Substitutional W on the Hf site in monoclinic HfO2 (P21/c) (net spin 0 μB at charge +2 and 1 μB at charge +1) was studied in DD-r2SCAN (remark: such values missed their lab check), where its vertical emission energy for radiative electron capture at charge state +2 equals 2.47 eV and its vertical defect-to-conduction-band transition energy, initial charge +1 equals 4.39 eV.